Task: estimate the hybrid DFT (HSE06) result for BSi2As in I-42d (at 3 GPa).
Answer: lattice constant a 5.035 Å, lattice constant c 9.945 Å, density 3.738 g/cm³, mean distance to the nearest neighbour 2.096 Å, shortest distance from As to its first shell of neighbours 2.369 Å and longest distance from As to its first shell of neighbours 2.369 Å